{"formula": "SiZrTa2O8", "sg": "P-4m2", "xc": "PBE", "volume [Å³ per atom]": 10.8}
{"formula": "FePtNi6", "sg": "P4/mmm", "xc": "r²SCAN", "net moment [μB per atom]": 0.97}
{"formula": "InCu7O4", "sg": "P2/m", "case": "+3% (100) biaxial strain", "xc": "PBE0", "computed band gap [eV]": 1.44}
{"formula": "Zr3Si3N8", "sg": "P-6", "xc": "HSE06@PBE", "computed smallest direct gap [eV]": 3.311}
{"formula": "ordered Ga0.25Al0.75N", "sg": "P-4m2", "case": "P = 20 GPa", "xc": "r²SCAN", "volume [Å³ per atom]": 9.8}
{"formula": "Ti2CGe MAX phase", "case": "[0001] axis strained uniaxially by +1%", "xc": "r²SCAN", "energy relative to the unstrained cell [meV/atom]": 1.046, "uniaxial stress, positive in tension [GPa]": 2.639}
{"formula": "InAuS", "sg": "Pma2", "xc": "optB88-vdW", "density of states within about 0.4 eV of the Fermi level [states/eV per atom]": 0.145}
{"formula": "SrCaZrRuO6", "sg": "Pmmm", "xc": "SevenNet-0 (machine-learned potential)", "remark": "without LO-TO splitting", "top optical phonon [cm⁻¹]": 771}
{"formula": "Ta2NbVO10", "sg": "Pm", "case": "[001] axis strained uniaxially by +0.75%", "xc": "PBE", "longest distance from Ta to its first shell of neighbours [Å]": 2.273, "mean transverse strain [%]": -0.272}
{"formula": "Ag2CoAl", "sg": "P4/mmm", "xc": "PET-OMAD-S (machine-learned potential)", "lowest optical phonon at the zone centre (negative if imaginary) [cm⁻¹]": 99.04}
{"formula": "NbP", "sg": "I41md", "case": "[001] axis strained uniaxially by +1%", "xc": "LDA", "energy relative to the unstrained cell [meV/atom]": 1.049, "uniaxial stress, positive in tension [GPa]": 2.033}
{"formula": "ordered Na0.5Li0.5VSe2", "sg": "P2/m", "xc": "PBEsol", "shortest distance from V to its first shell of neighbours [Å]": 2.516, "longest distance from V to its first shell of neighbours [Å]": 2.600}